{"formula": "parallel bilayer of PtSe2 on GaSe midway between AbbA BcA and AbbA CaB stacking", "case": "stacking order: bottom → top, anions: uppercase, in-plane lattices: strained to match", "xc": "HSE06-D3(BJ) on r2SCAN+rVV10 geometries", "remark": "not checked against measurements", "electrostatic potential step (vacuum above minus below) [mV]": -111.2}
{"formula": "bilayer heterostructure of H-WSTe atop MoSe₂ (stacking sequence AbA CaC, Te-W-S with Te at the interface)", "case": "stacking order: bottom → top, anions: uppercase, in-plane lattices: strained to match", "xc": "HSE06-D3(BJ) on r2SCAN+rVV10 geometries", "remark": "not checked against measurements", "electrostatic potential step (vacuum above minus below) [mV]": -1362.5}
{"formula": "monolayer PtSe₂ on monolayer SnS₂ (parallel, AbC AbC stacking)", "case": "stacking order: bottom → top, anions: uppercase, in-plane lattices: strained to match", "xc": "HSE06-D3(BJ) on r2SCAN+rVV10 geometries", "remark": "not checked against measurements", "electrostatic potential step (vacuum above minus below) [mV]": -76.9}
{"formula": "rhombohedral-stacked bilayer BN (Ab Bc from bottom to top)", "case": "-2% in-plane biaxial strain, sites labeled bottom to top, uppercase for anions and lowercase for cations", "xc": "rev-vdW-DF2", "remark": "not checked against measurements", "electrostatic potential step (vacuum above minus below) [mV]": 121.1, "interlayer shear mode of rigid layers [cm-1]": 33.9, "interlayer breathing mode of rigid layers [cm-1]": 86.0, "mean electrostatic potential at the upper layer's atoms minus the lower's [mV]": 117.5}
{"formula": "3-layer stack of MoSi2N4 in AbBcBbA CaAbAaC AbBcBbA stacking", "case": "stacking sequence read from the bottom up, capital letters denote anions", "xc": "HSE06-D3(BJ) on r2SCAN+rVV10 geometries", "remark": "not checked against measurements", "electrostatic potential step (vacuum above minus below) [mV]": 0.0, "out-of-plane 2D polarization (positive upward) [pC/m]": 0.000}
{"formula": "bilayer of WSSe (S-W-Se from the bottom) on MoSSe (S-Mo-Se from the bottom) in AbA AbA stacking", "case": "stacking order: bottom → top, anions: uppercase, in-plane lattices: strained to match", "xc": "HSE06-D3(BJ) on r2SCAN+rVV10 geometries", "remark": "not checked against measurements", "electrostatic potential step (vacuum above minus below) [mV]": 1507.2}
{"formula": "stack of MoS2, WS2 and WS2 (bottom to top) in AbA BcB AbA stacking", "case": "stacking order: bottom → top, anions: uppercase, in-plane lattices: strained to match", "xc": "HSE06-D3(BJ) on r2SCAN+rVV10 geometries", "remark": "not checked against measurements", "electrostatic potential step (vacuum above minus below) [mV]": 23.0, "out-of-plane 2D polarization (positive upward) [pC/m]": 0.204}
{"formula": "parallel bilayer of PtSe2 on HfS2 in AbC CaB stacking", "case": "stacking order: bottom → top, anions: uppercase, in-plane lattices: strained to match", "xc": "HSE06-D3(BJ) on r2SCAN+rVV10 geometries", "remark": "not checked against measurements", "electrostatic potential step (vacuum above minus below) [mV]": 41.2}
{"formula": "R-stacked bilayer of trigonal prismatic WSe₂ with the top-layer anions directly above the bottom-layer metal atoms", "case": "+2% in-plane biaxial strain, sites labeled bottom to top, uppercase for anions and lowercase for cations", "xc": "optB86b-vdW", "remark": "not checked against measurements", "electrostatic potential step (vacuum above minus below) [mV]": -58.2, "interlayer shear mode of rigid layers [cm-1]": 15.1, "interlayer breathing mode of rigid layers [cm-1]": 25.4, "splitting of the top two valence bands at K [meV]": 66, "mean electrostatic potential at the upper layer's atoms minus the lower's [mV]": -56.9}
{"formula": "bilayer of MoSSe (S-Mo-Se from the bottom) in AbA AbA stacking", "case": "stacking sequence read from the bottom up, capital letters denote anions", "xc": "optB86b-vdW", "remark": "not checked against measurements", "electrostatic potential step (vacuum above minus below) [mV]": 1432.5}
{"formula": "antiparallel bilayer of boron phosphide on MoS2 in AbA Cb stacking", "case": "stacking order: bottom → top, anions: uppercase, in-plane lattices: strained to match", "xc": "optB86b-vdW", "remark": "not checked against measurements", "electrostatic potential step (vacuum above minus below) [mV]": 292.8, "interlayer shear mode of rigid layers [cm-1]": 30.7, "interlayer breathing mode of rigid layers [cm-1]": 59.8}
{"formula": "two-layer HfSe₂ with antiparallel alignment and atomic planes ordered AbC AcB from bottom to top", "case": "compressive normal stress of 4 GPa across the layers, letters run bottom to top, capital letters denote anions", "xc": "rev-vdW-DF2", "remark": "not checked against measurements", "electrostatic potential step (vacuum above minus below) [mV]": 103.9, "interlayer shear mode of rigid layers [cm-1]": 19.6, "interlayer breathing mode of rigid layers [cm-1]": 45.5, "mean electrostatic potential at the upper layer's atoms minus the lower's [mV]": 83.1}
{"formula": "R-stacked bilayer of trigonal prismatic MoSe₂ with the top-layer anions directly above the bottom-layer metal atoms", "case": "compressive normal stress of 0.5 GPa across the layers, letters run bottom to top, capital letters denote anions", "xc": "HSE06-D3(BJ) on r2SCAN+rVV10 geometries", "remark": "not checked against measurements", "electrostatic potential step (vacuum above minus below) [mV]": -53.5}
{"formula": "parallel bilayer of GaSe-type AlS on H-MoTe2 in AbA AbbA stacking", "case": "stacking order: bottom → top, anions: uppercase, in-plane lattices: strained to match", "xc": "HSE06-D3(BJ) on r2SCAN+rVV10 geometries", "remark": "not checked against measurements", "electrostatic potential step (vacuum above minus below) [mV]": 35.4}
{"formula": "a parallel bilayer of InSe in AbbA BccB stacking", "case": "under a vertical pressure of 0.5 GPa, sites lettered from the bottom, anions in capitals", "xc": "HSE06-D3(BJ) on r2SCAN+rVV10 geometries", "remark": "not checked against measurements", "electrostatic potential step (vacuum above minus below) [mV]": -0.6}
{"formula": "a parallel bilayer of HfS2 on H-MoTe2 in AbA BcA stacking", "case": "sites lettered from the bottom, anions in capitals, strained to a common lattice", "xc": "rev-vdW-DF2 in Quantum ESPRESSO on VASP's geometries", "remark": "not checked against measurements; rough, as the gap is nearly or fully closed", "electrostatic potential step (vacuum above minus below) [mV]": -264.5}